First-principles data

| compound | symmetry | system | method | remark | result |
|---|---|---|---|---|---|
| ordered InP0.5As0.5(0 1 0) surface | Pmc21 | 7.3 Å film | DFT (PBEsol) | - | electron affinity 4.03 eV |
| Ti-Co-Pd compound Ti2Co2Pd | P4/mbm | (1 0 0) slab, 13.5 Å film | r2SCAN meta-GGA | - | density of states within about 0.2 eV of the Fermi level 0.922 states/eV per atom |
| Ca3Hg2As2P2 | Cm | - | DFT-LDA | doubtful: it includes the strain energy of another functional's geometry | energy of mixing from Ca3Hg2As4 and Ca3Hg2P4 in the C2/m structure 7.478 meV/atom |
| FeCuO3 (iron copper oxide) | R-3 | (0001) slab, 9.1 Å film | DFT (PBEsol) | not the ground state | magnetic moment 0.57 μB/atom |
| ordered Na0.25Li0.75N3 | C2/m | - | PET-MAD-S 1.6 (machine-learned potential) | - | bulk modulus 34 GPa |
| NaBeP (sodium beryllium phosphide) | P-6m2 | - | MACE-MPA-0 (machine-learned potential) | - | shear modulus (Hill average) 43.14 GPa; Young's modulus (Hill average) 105.8 GPa; elastic constant C11 177.5 GPa; elastic constant C12 41.74 GPa; elastic constant C13 21.65 GPa; elastic constant C33 90.33 GPa |
| TaW | Fd-3m | (311) surface, 7.7 Å film | HSE06 hybrid DFT | doubtful: it includes the strain energy of another functional's geometry | surface energy 3.64 J/m2 |
| Ta-Ga compound Ta5Ga3 | I4/mcm | (1 0 0) slab, 10.2 Å film | r2SCAN meta-GGA | - | density of states within about 0.2 eV of the Fermi level 0.748 states/eV per atom |